Calculated properties

crystal & space group & case & method & remark & isotropic ⁵⁷Fe hyperfine coupling a [MHz] & axial ⁵⁷Fe hyperfine coupling b (A∥ = a + 2b) [MHz] \\
\hline
monoclinic hafnium oxide & P2$_1$/c, No. 14 & Fe$_{\mathrm{i}}$, charge -1, spin 1/2, about C1 symmetry, nucleus: Fe with 4 O at 1.95 to 2.20 Å and 5 Hf at 2.55 to 2.74 Å, part of the defect and with the most spin & PBEsol on HSE06 geometries & transition-metal guests' couplings missed their lab check; the orbital term is left out, and may be large & 1.03 & -13.5 \\
diamond cubic silicon & - & B$_{\mathrm{Si}}$-Fe$_{\mathrm{i}}$ complex, charge 0, spin 3/2, about C3v symmetry, nucleus: Fe with 1 B at 2.26 Å and 9 Si at 2.40 to 2.81 Å, part of the defect and with the most spin & DD-PBE0 on HSE06 geometries & transition-metal guests' couplings missed their lab check; the orbital term is left out, and may be large & -13.2 & 2.52 \\
wurtzite gallium nitride & - & Fe$_{\mathrm{Ga}}$-V$_{\mathrm{N}}$ complex, charge +3, spin 5/2, about C3v symmetry, nucleus: Fe with 4 N at 1.90 to 2.33 Å and 3 Ga at 2.71 Å, part of the defect and with the most spin & DFT-HSE06 & transition-metal guests' couplings missed their lab check; the orbital term is left out, and may be large & -4.54 & -0.32 \\
rutile TiO2 & P42/mnm & Fe on Ti's site, charge +1, spin 3/2, about C2v symmetry, nucleus: Fe with 6 O at 1.77 to 2.04 Å, part of the defect and with the most spin & DFT-HSE06 & transition-metal guests' couplings missed their lab check; this charge is never the stable one; the ground state is unsure; the orbital term is left out, and may be large & -14.6 & -0.61 \\
alpha-Al2O3 & R-3c & interstitial Fe, charge +1, spin 3/2, about Ci symmetry, nucleus: Fe with 6 O at 2.06 to 2.08 Å and 2 Al at 2.19 Å, part of the defect and with the most spin & DD-PBE0 on HSE06 geometries & transition-metal guests' couplings missed their lab check; the orbital term is left out, and may be large & -23.4 & -5.44 \\
alpha-quartz silica & P3$_2$21, No. 154 & Fe$_{\mathrm{Si}}$, charge -1, spin 5/2, about C2 symmetry, nucleus: Fe with 4 O at 1.83 to 1.84 Å, part of the defect and with the most spin & r2SCAN on HSE06 geometries & transition-metal guests' couplings missed their lab check; the orbital term is left out, and may be large & -15.9 & -0.08 \\